DFT results

formula; space group; system; theory; remark; result
tetragonal Y2CoNiB2N2; P-4m2, No. 115; neutral B antisite on the N site (B_{N}), supercell of 32 atoms; PBEsol; -; density of states within about 0.4 eV of the Fermi level 0.287 states/eV per atom
MnGaGe; P4/nmm; Pt substituting for Ge, 1 in 8; PBEsol; -; "density of states within about 0.4 eV of the Fermi level 0.492 states/eV per atom; spin polarisation near the Fermi level -20.79 %; net spin moment of the cell 15.15 μB; largest spin moment on one atom 2.037 μB"
monoclinic SrLaIr; P2_1/m, No. 11; -; v2-sregTM; -; density of states within about 0.4 eV of the Fermi level 0.572 states/eV per atom
cubic ZnRu7Si8; Fd-3m, No. 227; distant pair; LDA; -; density of states within about 0.4 eV of the Fermi level 0.259 states/eV per atom
tetragonal Co3CuAl2; P4mm, No. 99; neutral Cu-site vacancy (V_{Cu}), supercell of 24 atoms; MS0; -; "density of states within about 0.4 eV of the Fermi level 0.493 states/eV per atom; spin polarisation near the Fermi level -25.69 %; net spin moment of the cell 16.57 μB; largest spin moment on one atom 1.521 μB"
orthorhombic Ca2Ir5B4; Fmmm, No. 69; neutral Ir-site vacancy (V_{Ir}) (site 3 of 3), supercell of 44 atoms; rev-vdW-DF2; -; density of states within about 0.4 eV of the Fermi level 0.329 states/eV per atom
Pd8AuZn2; Immm; Al substituting for Zn, 1 in 6; r2SCAN; -; density of states within about 0.4 eV of the Fermi level 0.828 states/eV per atom
orthorhombic TaNbGa; Fmm2, No. 42; -; WC; -; density of states within about 0.4 eV of the Fermi level 0.847 states/eV per atom
tetragonal ScTi2Al4; I4/mmm, No. 139; neutral Sc self-interstitial (Sc_{i}), supercell of 28 atoms; r²SCAN+D3(BJ)-ATM; -; density of states within about 0.4 eV of the Fermi level 0.728 states/eV per atom
tetragonal Pt8Te; I4/mmm, No. 139; neutral Pt-site vacancy (V_{Pt}) (next to 10 Pt and 2 Te), supercell of 27 atoms; HSE06; -; density of states within about 0.4 eV of the Fermi level 0.664 states/eV per atom
CrB-type TaB; -; Cl substituting for B (Cl_{B}), 25% Cl doping; r2SCAN; -; density of states within about 0.4 eV of the Fermi level 0.337 states/eV per atom
monoclinic Co2IrPtAl12; Pm, No. 6; -; r2SCAN; -; "density of states within about 0.4 eV of the Fermi level 0.452 states/eV per atom; spin polarisation near the Fermi level -13.95 %; largest spin moment on one atom 1.578 μB"
trigonal Ti2Mo2SSe7; P3m1, No. 156; neutral Ti-site vacancy (V_{Ti}) (site 2 of 2), supercell of 36 atoms; MS-PBEl; doubtful: the cells may differ in a second way, such as a distortion that only some of them made, so their differences needn't come from the stated change; density of states within about 0.4 eV of the Fermi level 0.319 states/eV per atom
L12 TiPt3; -; Cr substituting for Ti (Cr_{Ti}), 1/8 substitution; LDA; doubtful; density of states within about 0.4 eV of the Fermi level 0.596 states/eV per atom
MoSi2-type Au2Al; I4/mmm; Sn substituting for Al, 1 in 16; MS-B86bl; -; density of states within about 0.4 eV of the Fermi level 0.235 states/eV per atom
trigonal NbWAlC; P-3m1, No. 164; neutral Al antisite on the Nb site (Al_{Nb}), supercell of 32 atoms; MS1; -; density of states within about 0.4 eV of the Fermi level 0.395 states/eV per atom
Nb3Fe7CoAl; P3m1; -; TASK; not the ground state; "density of states within about 0.4 eV of the Fermi level 0.671 states/eV per atom; spin polarisation near the Fermi level 5.89 %; largest spin moment on one atom 2.689 μB"
hexagonal Ta2NbMoSe8; P-6m2, No. 187; neutral Se-site vacancy (V_{Se}) (site 1 of 4), supercell of 36 atoms; rVV10; -; density of states within about 0.4 eV of the Fermi level 0.656 states/eV per atom
trigonal HfCuSn; P31m, No. 157; -; HSE06; -; density of states within about 0.4 eV of the Fermi level 0.338 states/eV per atom
monoclinic Pd3Se4; C2/m, No. 12; -; vdW-DF-cx; -; density of states within about 0.4 eV of the Fermi level 0.422 states/eV per atom
trigonal HfV8Mo3; P3m1, No. 156; -; r2SCAN; -; density of states within about 0.4 eV of the Fermi level 0.738 states/eV per atom
trigonal TiTa3Nb2C3; P3m1, No. 156; neutral Ta antisite on the Nb site (Ta_{Nb}) (site 1 of 2), supercell of 36 atoms; rMS-RPBEl; -; density of states within about 0.4 eV of the Fermi level 0.494 states/eV per atom
γ-Ni31Si12; -; -; MVS; -; density of states within about 0.4 eV of the Fermi level 0.666 states/eV per atom
Ti4NiAgAl6; Imm2; neutral Al vacancy (site 2 of 6), 24-atom cell; LDA; -; "density of states within about 0.4 eV of the Fermi level 0.824 states/eV per atom; net spin moment of the cell 0.000 μB; largest spin moment on one atom 0.000 μB"
tetragonal HfPt5Al; P4/mmm, No. 123; neutral Pt antisite on the Hf site (Pt_{Hf}), supercell of 28 atoms; HSE06; -; density of states within about 0.4 eV of the Fermi level 0.371 states/eV per atom
Ca2IrB; R3m; neutral B vacancy, 28-atom cell; PBEsol; -; density of states within about 0.4 eV of the Fermi level 0.574 states/eV per atom
monoclinic Zr2Ti2CuAg; Pm, No. 6; -; rMS-RPBEl; -; density of states within about 0.4 eV of the Fermi level 0.774 states/eV per atom
L21 DyAg2In; -; -; r2SCAN; -; "density of states within about 0.4 eV of the Fermi level 1.363 states/eV per atom; spin polarisation near the Fermi level -73.38 %; largest spin moment on one atom 4.650 μB"
hexagonal WNi7; P-6m2, No. 187; Pd substituting for Ni (Pd_{Ni}) (site 3 of 3), 1/21 substitution; WC; -; density of states within about 0.4 eV of the Fermi level 1.298 states/eV per atom
tetragonal V5Sb4; I4/m, No. 87; W substituting for vanadium (W_{V}) (12-fold site), 1/15 substitution; r²SCAN+SOC; -; density of states within about 0.4 eV of the Fermi level 0.669 states/eV per atom
rhombohedral Sr6Ga5N; R-3c, No. 167; In substituting for Ga (In_{Ga}) (3-fold site), 1/10 substitution; r2SCAN; -; density of states within about 0.4 eV of the Fermi level 0.401 states/eV per atom
Nb2Sn2Te5SSe2; Cm; -; HSE06+D3(BJ); -; density of states within about 0.4 eV of the Fermi level 0.285 states/eV per atom